Computed values

Task: estimate the r²SCAN molecular dynamics result for the recoil ejection of O from the surface of uncovered (-111) face of HfO2 in the monoclinic phase (kick along the outward normal to the O atom, which has 3 O-Hf bonds to the surface and lies 0.46 Å below the highest atom, 1.31 nm² cell at 0 K, one trajectory after a recoil of 10.77 eV).
Answer: out-of-plane kinetic energy of the oxygen atom at 56.74 fs 1.14 eV and out-of-plane kinetic energy of the oxygen atom at 71.35 fs 0.95 eV

Task: estimate the DD-PBE0 on HSE06 geometries result for germanium on the silicon site adjacent to the oxygen self-interstitial in α-quartz SiO2 (charge +1, spin 1/2, about C1 symmetry, nucleus: Si with 4 O at 1.61 to 1.64 Å, 3.22 Å from the atom with the most spin).
Answer: N↑ − N↓ in the atom's Voronoi cell 0.000 electrons

Q: What does HSE06 + a hydrogenic model with r²SCAN's band mass give for germanium on the gallium site in ZnInGaO4 (R3m, no. 160) (remark: the host's gap may be too narrow; this method missed its lab check)?
A: The (+1/0) charge transition level above the VBM is 3.01 eV and the (+1/0) charge transition level below the CBM is 0.03 eV.

Q: What does RPBE//r²SCAN+rVV10 give for a full inhibitor layer of phenol (bound by phenol → C6H5O* + ½ H2) on Cu(111) (clean surface) (1.48 nm² cell, 4.7 molecules per nm²) (remark: r2SCAN+rVV10 missed its lab check on layers' densities and losses; the full layer is bonded otherwise than a lone molecule)?
A: The mean ΔE_r per molecule is 0.90 eV and the reaction energy for re-adsorption of the most weakly bound molecule is 1.55 eV.

Q: What does HSE06 on r²SCAN geometries give for a Ga atom (neighbours O at 1.82, 1.84 and 1.85 Å; nearest metal Zn at 3.04 Å; 1.84 Å from the defect) with the most spin in its sphere at an O vacancy (charge +1; the missing O was bonded to 3 Ga; nearest metals Ga at 1.8 Å, Ga at 2.0 Å, Ga at 2.2 Å, Zn at 2.9 Å and Ga at 2.9 Å) in amorphous In-Ga-Zn oxide (In:Ga:Zn = 1:4:1) (remark: a learned potential made the glass; it may ionize in a larger cell; this form is never the stable one in HSE06)?
A: The local s spin magnetization inside the PAW sphere is 0.105 electrons, the α minus β p-electron population in the atom's PAW sphere is 0.095 electrons and the l = 2 spin population in the atom's PAW augmentation sphere is 0.009 electrons.

Q: What does r²SCAN ΔSCF on r²SCAN+rVV10 geometries give for a Cl atom (bonded to Al of the surface) of reacted HfCl4 (split into Cl3Hf (on Al and O) and Cl (on Al)) on bare amorphous Al2O3 (coverage 0.90 per nm²) (remark: not checked against measurements; one small patch, and a learned potential made the glass; other products may be lower)?
A: The Cl 2p3/2 XPS chemical shift referenced to the Cl atom bonded to Hf in the free HfCl4 molecule is -1.88 eV, the Cl 2p3/2 BE shift, initial-state part (reference: Cl bonded to Hf in gas-phase HfCl4) is -1.09 eV and the screening contribution to the Cl 2p3/2 binding energy shift with respect to Cl bound to Hf in gaseous HfCl4 is -0.79 eV.

Q: What does r²SCAN+rVV10 give for Mg-doped antipolar orthorhombic Pbca HfO2 with 3.12% Mg on the cation sites and 1.56% charge-compensating O vacancies on the O sites (clamped to the polar phase's (111) plane at +3% biaxial strain, in its own lowest orientation, one quasi-random Hf31MgO63 cell)?
A: The average Bader charge of Mg is 1.77 e, the average Bader charge of Hf is 2.73 e and the average Bader charge of O is -1.37 e.

Task: estimate the r²SCAN+rVV10//rev-vdW-DF2 result for the reaction Rh(acac)3* → Rh(CH3C(O)CHC(CH2)O)(acac)2* + H* on Rh(111) precovered with 5.1 H per nm² (1.57 nm² cell, acac: acetylacetonate) (remark: the same calculation in rev-vdW-DF2 missed its lab check on clean surfaces' barriers; any barrier to entering the layer is left out; the slab's lower magnetic state isn't used).
Answer: E_TS relative to the gas-phase reactant -2.82 eV

Task: estimate the RPBE//rev-vdW-DF2 result for the CC(O)CC(C)O* fragmentation step giving CC(C)O* + CCO* on an Mo(321) slab.
Answer: intrinsic activation energy of the surface step, from the adsorbed reactant 1.19 eV

Q: What does PBEsol on HSE06 geometries give for interstitial H in h-BN (P63/mmc) (at the measured lattice, charge 0, spin 1/2, about C3v symmetry, nucleus: N with 3 B at 1.45 Å, 2.0 Å from the atom with the most spin) (remark: this charge is never the stable one)?
A: The a_iso(¹⁴N) is 12.2 MHz, the dipolar hyperfine coupling T of ¹⁴N (A∥ = A_iso + 2T) is 4.26 MHz, the ¹⁴N quadrupole coupling constant e²qQ/h is 0.49 MHz and the N↑ − N↓ in the atom's Voronoi cell is 0.078 electrons.

Task: estimate the optB88-vdW//r²SCAN+rVV10 result for the reaction MoF6 → MoF5* + F* (opening one of the surface's Si-N bonds) on β-Si3N4(0001) with 6.0 OH and 6.0 NH per nm² (1.50 nm² cell) (remark: r2SCAN+rVV10 missed its lab check on barriers; a lower path may exist; other bonds change too; the slab has a lower form).
Answer: transition-state energy referenced to the reactants at infinite separation 2.14 eV

Task: estimate the r²SCAN on r²SCAN+rVV10 geometries result for the reaction Si-O + HF → Si-F + H-O of one molecule with one Si-O bond in non-crystalline Zn2SiO4 (at one 1.65 Å bond picked for a low product, with the attacked Si bonded to 4 O, and the leaving O to 1 Si and 2 Zn at angles of 119° and 123° to the bond) (remark: the same calculation in r2SCAN+rVV10 missed its lab check on reaction energies; a learned potential made the glass; other bonds change too; the search is unsure in glasses with a metal; the molecule splits at another bond first).
Answer: E(product) − E(empty glass) − E(free molecule) -0.95 eV

Q: What does rev-vdW-DF2 give for cyclo[C(CH(CH3)2)CH2CH2CH(CH3)CHCH] adsorbed on Ru(0001)?
A: The shortest C-Ru distance (adsorbate C, surface Ru) is 2.17 Å, the shortest H-Ru distance (adsorbate H, surface Ru) is 1.99 Å, the maximum C-C bond length within the adsorbate is 1.54 Å and the intra-adsorbate C–H bond length is 1.14 Å.

Task: estimate the LC-ωPBE-D3(BJ)/SMD//B3LYP-D4 result for the Ge-Ge bond-breaking step in germanium etching by aqueous F⁻ (cluster model GeH2(OH)-GeH3) (3 further explicit waters, etchant at 1 mol/L, an alternative to the lowest path found, associative path) (remark: this method missed its lab check; rough, as a constrained structure stands in for a saddle; ωB97M-V's barriers for Ge and SiGe are far above those from measured etch rates).
Answer: overall free-energy barrier ΔG‡ (25 °C, largest climb from the reactants or any earlier minimum) 139.6 kJ/mol

Q: What does ωB97M-V/SMD//B3LYP-D4 with 12 explicit outer waters give for the reaction [HfF3(OH)(H2O)2] + HF ⇌ [HfF4(H2O)2] + H2O in aqueous solution (remark: not checked against measurements, and ωB97M-V/SMD's mean absolute error on binding constants is 1.8 log units)?
A: The decimal logarithm of the equilibrium constant K at 25 °C is 4.4 and the standard free energy of reaction (ΔG°_r, 25 °C) is -25.3 kJ/mol.

Q: What does r²SCAN with half a core hole give for an O atom (neighbours Ga at 1.87 Å (which has 5 O), Zn at 1.97 Å (4 O), In at 2.23 Å (5 O), In at 2.31 Å (6 O); 2.96 Å from the defect) at an O vacancy (charge 0; the missing O was bonded to 2 In and 2 Zn; nearest metals Zn at 1.6 Å, Zn at 1.7 Å, In at 1.9 Å, In at 2.6 Å and Ga at 3.4 Å) in amorphous multicomponent oxide with In, Ga and Zn cations in a mole ratio of 2:1:2 (1 eV broadening, energy scale calibrated to ZnO's measured peak) (remark: such values missed their lab check; a learned potential made the glass)?
A: The E_onset (O K-edge, σ = 0.25 Mb) is 531.98 eV, the O K-edge XAS intensity-weighted average energy (IWAE, 528–548 eV) is 538.79 eV, the position of the 1st of 3 absorption peaks at the O K edge is 535.2 eV, the O K-edge NEXAFS peak energy (2nd peak out of 3) is 538.1 eV and the position of the 3rd of 3 oxygen K-edge X-ray absorption peaks is 547.0 eV.

Task: estimate the r²SCAN result for an O atom (bonded to 2 In and 2 Zn; to 3 In and 2 Zn without the defect; 2.69 Å from the defect) at an O vacancy (charge +2; the missing O was bonded to 1 In and 2 Zn; nearest metals Zn at 2.2 Å, Zn at 2.3 Å, In at 2.4 Å, Zn at 3.1 Å and In at 3.1 Å) in amorphous multicomponent oxide with In, Ga and Zn cations in a mole ratio of 2:1:3 (remark: such values missed their lab check; a learned potential made the glass).
Answer: C_Q(¹⁷O) -2.39 MHz and asymmetry parameter η of the electric field gradient tensor 0.56

Q: What does PBEsol on r²SCAN geometries give for an extra Sb atom in porous organosilicate dielectric (SiCOH) with 2 CH3 : 3 Si (Fermi level at mid-gap) (remark: not checked against measurements; the glass is a bond-switching model)?
A: The lowest-energy charge state is 0.00 e.

Q: What does CCSD(T)//PBE0-D3(BJ) give for the gas-phase reaction CuCl(vtms) → CuCl + SiMe3(vinyl) (vtms: vinyltrimethylsilane)?
A: The BDE at 298 K is 198.5 kJ/mol.

Task: estimate the r²SCAN result for an O atom (bonded to 4 In; 2.61 Å from the defect) at an O vacancy holding two H (charge 0; as two H on metals; the missing O was bonded to 3 In and 1 Zn; nearest metals In at 2.1 Å, In at 2.2 Å, Zn at 2.3 Å, In at 3.1 Å and In at 3.2 Å) in amorphous multicomponent oxide with In, Ga and Zn cations in a mole ratio of 10:1:1 (remark: not checked against measurements; a learned potential made the glass; with the core hole its sign may differ).
Answer: initial-state ΔBE(O 1s) vs. the O mean in the defect-free film 0.04 eV and initial-state O 1s core-level binding energy shift relative to the same atom in the defect-free structure -0.24 eV

Task: estimate the r²SCAN result for an unsupported Ø 1.24 nm nanowire with [111] axial orientation, made of Nb (Im-3m, no. 229) (19 atoms per repeat) (remark: magnetic here, unlike the bulk, perhaps spuriously).
Answer: average bond length change upon relaxation from the ideal cut -2.1 % and maximum wire width measured from nucleus to nucleus 10.3 Å

Q: What does r²SCAN+rVV10//rev-vdW-DF2 give for dissociation of adsorbed SiF2I2 into adsorbed SiF2I and an adsorbed I atom on Ni-terminated δ-Ni2Si(100) (axes b < a < c) (remark: not checked against measurements; a bond is so stretched that an adsorbate may be little more than its pieces)?
A: The reaction energy E_rxn, non-interacting separate adsorbates is -2.07 eV.

Q: What does r²SCAN + T-matrix give for fluorine on a lattice site in Si-I (charge +1, F relaxed off the site) (remark: not checked against measurements; rough, as an atom is too loosely held to be harmonic)?
A: The resonance frequency for phonon scattering is 1.5 THz.

Q: What does HSE06 ΔSCF on r²SCAN geometries give for an O atom (of a hydroxyl; neighbours Ga at 1.87 Å (which has 4 O), Ga at 1.89 Å (4 O); H at 0.975 Å; 0.98 Å from the defect) at an O vacancy holding two H (charge +2; as one H on metal and a hydroxyl; the missing O was bonded to 3 Ga; nearest metals Ga at 1.8 Å, Ga at 1.9 Å, Ga at 2.4 Å, Ga at 3.1 Å and Ga at 3.5 Å) in amorphous Ga2O3 (a-Ga2O3) (remark: a learned potential made the glass; without the cell's charged background, about 0.2 eV higher per unit of positive charge)?
A: The core-electron binding energy shift ΔCEBE of O 1s from the O mean in the defect-free film is 1.10 eV.

Task: estimate the rev-vdW-DF2 result for SiF3 adsorbed on Si-terminated MnP-type RhSi(011) (axes b < a < c) (remark: this method missed its lab check).
Answer: energy of formation from HF(g), SiH4(g) and H2(g) -4.81 eV

Task: estimate the GGA-PBEsol result for Zr randomly substituted for Al in ZrAl (Cmcm, no. 63) (6.2 per 100 lattice sites, or 12% of the Al sites).
Answer: density ρ 5.34 g/cc and relative volume difference from the pristine crystal with the same number of sites (uncertain by 0.5 percentage points or more) 2.2 %

Q: What does PBEsol + transition-state theory with r²SCAN vibrations give for CaSi2 (R-3m, no. 166) (stoichiometric crystal) (remark: the same calculation in r2SCAN missed its lab check on diffusion in compounds; a lower path may exist)?
A: The activation energy for net-transport (non-tracer) diffusion of Si in the basal plane at 300 °C is 1.13 eV, the log10 of the mass-transport (not tracer) diffusion coefficient of Si in cm²/s at 100 °C in the basal plane is -16.7, the log10 of the mass-transport (not tracer) diffusion coefficient of Si in cm²/s at 300 °C in the basal plane is -11.4 and the log10 of the mass-transport (not tracer) diffusion coefficient of Si in cm²/s at 400 °C in the basal plane is -9.9.

Q: What does HSE give for wurtzite GaN with Sc on 16.7% of the cation sites, with the dopants filling whole columns along c (stress-free, Ga40Sc8N48 cell) (remark: the same calculation in r2SCAN+rVV10 missed its lab check)?
A: The ordinary component of the high-frequency dielectric tensor, E ⊥ c is 5.24 and the ε_∞,∥ is 5.34.

Q: What does r²SCAN give for an O atom (bonded to 3 In; 2.86 Å from the defect) at interstitial H (charge +1; as a hydroxyl; nearest metals Ga at 2.4 Å, In at 2.7 Å, In at 2.8 Å, Ga at 2.9 Å and Zn at 3.0 Å) in amorphous In-Ga-Zn oxide (In:Ga:Zn = 2:1:1) (remark: not checked against measurements; a learned potential made the glass; without the cell's charged background, about 0.2 eV higher per unit of positive charge; with the core hole its sign may differ)?
A: The initial-state ΔBE(O 1s) vs. the O mean in the defect-free film is -0.52 eV and the initial-state O 1s core-level binding energy shift relative to the same atom in the defect-free structure is 0.32 eV.

Task: estimate the r²SCAN result for nitrogen on a lattice site adjacent to a single vacancy in diamond-cubic Ge (at the measured lattice, charge -3, atom: Ge with 5 Ge at 2.49 to 3.21 Å, 2.0 Å from the defect).
Answer: ground-state Bader charge of Ge 0.07 e and shift in the QTAIM atomic charge of Ge from its value in the defect-free crystal 0.07 e

Q: What does harmonic transition-state theory on rev-vdW-DF2 give for cleavage of hydrogen from surface-bound CH3CNCH2, with CH2CNCH2 and H both staying adsorbed, on θ-CuAl2(001) terminated by aluminum (remark: this method missed its lab check on barriers; the surface itself rearranges)?
A: The log10 of the site-normalized backward rate constant in s⁻¹ at unit coverages, 300 °C is 4.4.

Q: What does transition-state theory on r²SCAN+rVV10 give for a single Ru adatom on the W_0.75Sn_0.25 top layer of W(110) (remark: not checked against measurements; the added element's arrangement is assumed)?
A: The hopping rate per path in the easiest direction at 25 °C is 3.8e-14 s⁻¹, the hopping rate per path in the easiest direction at 100 °C is 5.1e-09 s⁻¹, the hopping rate per path in the easiest direction at 250 °C is 0.0037 s⁻¹ and the hopping rate per path in the easiest direction at 400 °C is 6.4 s⁻¹.